* CeMo₂CSi₂ (space group P4/mmm), As-for-Si substitution (As_Si), 1 out of 8: DFT (r2SCAN) lattice constant a 4.215 Å, lattice constant c 5.349 Å, mean distance from the doped site to its 5 nearest neighbours 2.597 Å, change in volume per atom 0.418 %